{"compound": "LaInTe2", "space_group": "Pmmn, #59", "method": "hybrid DFT (HSE06)", "computed band gap [eV]": 0.00}
{"compound": "SiNBr", "space_group": "Iba2, #45", "method": "hybrid DFT (HSE06)", "computed band gap [eV]": 5.63}
{"compound": "BaNi5Si3", "space_group": "Cmcm, #63", "method": "DFT (r2SCAN)", "computed band gap [eV]": 0.00}
{"compound": "chalcopyrite LiInS2", "space_group": "I-42d", "method": "DFT (PBE)", "computed band gap [eV]": 2.15, "measured": "LiInS2 (orthorhombic, Pna21): band gap 3.57 eV"}
{"compound": "BaSb", "space_group": "Pnma, #62", "method": "DFT (PBE)", "computed band gap [eV]": 0.00}
{"compound": "MgBe2BP2O8(PO4)", "space_group": "I-4, #82", "method": "hybrid DFT (HSE06)", "computed band gap [eV]": 7.14}
{"compound": "CaZn2As2", "space_group": "P-3m1, #164", "method": "HSEsol", "computed band gap [eV]": 1.23}
{"compound": "Lu2BeO4", "space_group": "Fddd, #70", "method": "hybrid DFT (HSE06)", "computed band gap [eV]": 5.07}
{"compound": "tondiite Cu3Mg(OH)6Cl2", "method": "r2SCAN+rVV10", "computed band gap [eV]": 1.20}
{"compound": "Pb5S2Br6", "space_group": "C2/m, #12", "method": "HSE06+D3", "computed band gap [eV]": 2.37}
{"compound": "Pt2TeI6", "space_group": "P-1, #2", "method": "hybrid DFT (HSE06)", "computed band gap [eV]": 1.06}
{"compound": "Pb2OF2", "space_group": "P4_2/mcm, #132", "method": "hybrid DFT (HSE06)", "computed band gap [eV]": 3.72}
{"compound": "CsYHgS3", "space_group": "Cmcm, #63", "method": "hybrid DFT (HSE06)", "computed band gap [eV]": 3.06}
{"compound": "KCu2MoF6", "space_group": "P312, #149", "method": "r2SCAN+U", "computed band gap [eV]": 0.90}
{"compound": "RaZn2Si2", "space_group": "I4/mmm, #139", "method": "DFT (PBE)", "computed band gap [eV]": 0.00}
{"compound": "chalcopyrite AgAlTe2", "method": "hybrid DFT (HSE06)", "computed band gap [eV]": 2.07, "measured": "band gap 2.2 eV (chalcopyrite)"}